We ran r²SCAN+rVV10 with HSE06 band edges on RbSmS$_2$(10-14) (R-3m) on a SnSe(100) (Pnma) substrate (remark: 4f levels left out) and found that its hole barrier from RbSmS$_2$ into SnSe is -1.33 eV and its electron barrier from SnSe into RbSmS$_2$ is 0.78 eV. When BN(110) (F-43m) on a BaTiF$_6$(10-10) (R-3m) substrate is calculated with r²SCAN+rVV10 with HSE06 band edges, the hole barrier from BN into BaTiF$_6$ is 4.31 eV and the electron barrier from BaTiF$_6$ into BN is 3.47 eV. We ran r²SCAN+rVV10 with HSE06 band edges on P63/mmc Al5C3N(0001) on Pnma Tl2BeF4(100) and found that its hole barrier from Al$_5$C$_3$N into Tl$_2$BeF$_4$ is 2.96 eV and its electron barrier from Tl$_2$BeF$_4$ into Al$_5$C$_3$N is 0.20 eV. When AlGaAs$_2$(100) (P-4m2) [zincblende (110)] on a CdS(110) (F-43m) substrate is calculated with HSE06 (remark: not checked against measurements), the hole barrier from AlGaAs$_2$ into CdS is 1.26 eV and the electron barrier from CdS into AlGaAs$_2$ is 0.92 eV. We ran r²SCAN+rVV10 on F-43m CdS(111)A on F-43m GaAs(111)B, fit 3 (remark: not checked against measurements) and found that its hole barrier from CdS into GaAs is -1.61 eV and its electron barrier from GaAs into CdS is -1.02 eV. We ran r²SCAN+rVV10 with HSE06 band edges on Gd$_2$O$_3$(110) (Ia-3) on a CuAlS$_2$(110) (I-42d) substrate (remark: 4f levels left out) and found that its hole barrier from Gd$_2$O$_3$ into CuAlS$_2$ is -2.62 eV and its electron barrier from CuAlS$_2$ into Gd$_2$O$_3$ is -0.37 eV. We ran r²SCAN+rVV10 with HSE06 band edges on I-42d SiO2(101) on Pbcn AlTaO4(010) and found that its hole barrier from SiO$_2$ into AlTaO$_4$ is -1.19 eV and its electron barrier from AlTaO$_4$ into SiO$_2$ is 1.65 eV. When Sr$_2$Ta$_2$O$_7$(010) (Cmcm) on a Sb$_2$Se$_3$(100) (Pnma) substrate is calculated with r²SCAN+rVV10 with HSE06 band edges, the hole barrier from Sr$_2$Ta$_2$O$_7$ into Sb$_2$Se$_3$ is -1.93 eV and the electron barrier from Sb$_2$Se$_3$ into Sr$_2$Ta$_2$O$_7$ is 1.09 eV.